Computed values

r2SCAN+D4+SOC run on In3Ga5As8 (space group R3m), point defect V_{As} (q = 0) (site 6 of 8), 48-atom supercell, elemental reference states (remark: doubtful: it includes the strain energy of another functional's geometry) finished: formation energy E_f = 3.67 eV
r2SCAN+SOC run on TiPtSi (space group P63mc), point defect Ti_{Si} (q = 0), 36-atom supercell, elemental reference states finished: formation energy E_f = 1.99 eV
rev-vdW-DF2 run on Zr2IrPtSi2 (space group Pmn21), neutral Pt-on-Si antisite (next to 3 Ir, 1 Pt and 5 Zr), 24-atom cell, from the pure elements (remark: doubtful: it includes the strain energy of another functional's geometry) finished: formation energy E_f = 1.59 eV
r2SCAN+SOC run on Ca3Pd4Bi2 (space group C2/m), point defect V_{Pd} (q = 0) (10-fold site), 36-atom supercell, elemental reference states (remark: doubtful: it includes the strain energy of another functional's geometry) finished: formation energy E_f = 0.29 eV
HSE06+D3(BJ) run on Hf3S4Te2 (space group P-3m1), neutral Te-on-Hf antisite (3-fold site), 36-atom cell, from the pure elements (remark: doubtful: it includes the strain energy of another functional's geometry) finished: formation energy E_f = 4.45 eV
HSE06 hybrid DFT run on BaMgAg (space group I4/mmm), point defect V_{Ba} (q = 0), 30-atom supercell, elemental reference states (remark: doubtful: it includes the strain energy of another functional's geometry) finished: formation energy E_f = 1.52 eV
r2SCAN meta-GGA run on Hf3Zr2C5 (space group I4/mmm), point defect V_{Hf} (q = 0) (site 2 of 2), 50-atom supercell, elemental reference states finished: formation energy E_f = 9.65 eV
DFT-LDA run on SnSi3C2Ge2 (space group Pm), point defect V_{Si} (q = 0) (site 3 of 6), 32-atom supercell, elemental reference states (remark: doubtful: it includes the strain energy of another functional's geometry) finished: formation energy E_f = 1.13 eV
r2SCAN+D3(BJ)-ATM run on Ti2Rh9Zn (space group P4/mmm), neutral Rh-on-Ti antisite, 48-atom cell, from the pure elements finished: formation energy E_f = 2.65 eV
DFT (PBEsol) run on HfZr2N3 (space group P-6m2), point defect Zr_{Hf} (q = 0), 48-atom supercell, elemental reference states finished: formation energy E_f = -0.06 eV
HSE06 hybrid DFT run on InSeS (space group P21/c), point defect V_{Se} (q = 0), 24-atom supercell, elemental reference states (remark: doubtful: it includes the strain energy of another functional's geometry) finished: formation energy E_f = 0.95 eV
MACE-MPA-0 (machine-learned potential) run on K2Cu3Se4O12 (space group P-1), point defect V_{O} (q = 0) (site 3 of 6), 42-atom supercell, elemental reference states finished: formation energy E_f = 1.74 eV
r2SCAN+rVV10 run on Mo2SSe3 (space group Pmm2), point defect V_{Mo} (q = 0) (site 4 of 4), 48-atom supercell, elemental reference states (remark: doubtful) finished: formation energy E_f = 6.10 eV
PET-OMAD-S (machine-learned potential) run on Pb4S2SeTe (space group R-3m), point defect S_{Se} (q = 0), 32-atom supercell, elemental reference states finished: formation energy E_f = 0.00 eV
r2SCAN+rVV10 run on Co2PtNi2Al5 (space group P4mm), neutral Pt-on-Co antisite (site 2 of 2), 40-atom cell, from the pure elements (remark: doubtful: it includes the strain energy of another functional's geometry) finished: formation energy E_f = -1.24 eV
r2SCAN meta-GGA run on YScO3 (space group R-3), point defect F_{i} (q = 0), 40-atom supercell, elemental reference states finished: formation energy E_f = -0.94 eV